Calculated properties

According to r2SCAN+rVV10 with HSE06 band edges, monolayer AlOCl stacked on monolayer MoₓW₁₋ₓSe₂ (x = 0.75) has a conduction band lineup (AlOCl measured from Mo₀.₇₅W₀.₂₅Se₂) of 2.35 eV.